When LiBiO<sub>2</sub> (R-3m, #166) is calculated with revPBE+D3(BJ), the reciprocal of the direction-averaged inverse hole effective mass is 1.158 m₀.
When ordered Sc<sub>0.5</sub>In<sub>0.5</sub>N (P4/mmm, #123) (+1% strain applied along the [110] axis) is calculated with r2SCAN (remark: doubtful), the reciprocal of the direction-averaged inverse hole effective mass is 0.593 m₀.
When ordered Sc<sub>0.4</sub>Ga<sub>0.2</sub>Al<sub>0.4</sub>N (R-3m, #166) (in the unit cell of Sc<sub>2</sub>InAl<sub>2</sub>N<sub>5</sub>) is calculated with r2SCAN, the reciprocal of the direction-averaged inverse hole effective mass is 0.613 m₀.
When fluorite TiO2 (Fm-3m) is calculated with LDA, the reciprocal of the direction-averaged inverse hole effective mass is 0.577 m₀. Measurements on TiO2 (anatase, I41/amd) find a hole mass of 0.8 m_e (298 K).
We ran r2SCAN on ZnGeO3 (R3c) (on the lattice of ZnSnO3) (remark: doubtful) and found that its reciprocal of the direction-averaged inverse hole effective mass is 2.611 m₀.
We ran PW91 on SrPbO<sub>2</sub> (Pma2, #28) and found that its reciprocal of the direction-averaged inverse hole effective mass is 0.308 m₀.
When Ga2Al2SiO8 (C2/m) (-0.8% biaxial strain in the (001) plane) is calculated with PBE (remark: doubtful), the reciprocal of the direction-averaged inverse hole effective mass is 3.760 m₀.
We ran PBE+D3 on CaCd<sub>2</sub>P<sub>2</sub> (P-3m1, #164) and found that its reciprocal of the direction-averaged inverse hole effective mass is 0.182 m₀.
When ScBi<sub>2</sub>AlO<sub>6</sub> (R3, #146) (+1% (0001) biaxial strain) is calculated with SCAN (remark: doubtful), the reciprocal of the direction-averaged inverse hole effective mass is 2.206 m₀.
When In2Ga2As3Sb (Pm) is calculated with mBJ (remark: doubtful), the reciprocal of the direction-averaged inverse hole effective mass is 0.367 m₀.
When BaPbTi2O6 (Amm2) (-0.75% biaxial strain in the (001) plane) is calculated with PBEsol (remark: doubtful), the reciprocal of the direction-averaged inverse hole effective mass is 1.195 m₀.
When Mo2TeS3 (Cm) (+3% uniaxial strain along [001]) is calculated with optB88-vdW, the reciprocal of the direction-averaged inverse hole effective mass is 0.848 m₀.
When YScIn<sub>2</sub>N<sub>4</sub> (Pm, #6) (-1.5% (001) biaxial strain) is calculated with PBEsol, the reciprocal of the direction-averaged inverse hole effective mass is 0.610 m₀, the energy difference ΔE with respect to the unstrained lattice is 7.564 meV/atom and the mean in-plane stress (negative in compression) is -6.322 GPa.
When Sb4Se3S3 (Pmn21) is calculated with PBE+D3(BJ), the reciprocal of the direction-averaged inverse hole effective mass is 1.397 m₀.
We ran vdW-DF-cx on ordered GaTe<sub>0.375</sub>Se<sub>0.375</sub>S<sub>0.25</sub> (P3m1, #156) (remark: doubtful: the gap is so narrow that the bands may be inverted) and found that its reciprocal of the direction-averaged inverse hole effective mass is 0.191 m₀.
We ran LDA on Cs<sub>3</sub>YBr<sub>6</sub> (Fm-3m, #225) (under an applied pressure of 3 GPa) (remark: doubtful) and found that its reciprocal of the direction-averaged inverse hole effective mass is 2.342 m₀.